GFN1-xTB (tight binding) gives rhombohedral In7P5As2 in R3m (under uniaxial strain of +2.4% in the [0001] direction, other dimensions fixed) an energy difference ΔE with respect to the unstrained lattice of 4.881 meV atom⁻¹ and a tension-positive uniaxial stress of 2.394 GPa.
EAM (force field) predicts that hcp aluminum in P63/mmc (ε_biax = -1% in the (0001) plane) has an energy difference ΔE with respect to the unstrained lattice of 1.602 meV atom⁻¹ and a mean in-plane stress σ∥ (positive = tensile) of -1.537 GPa.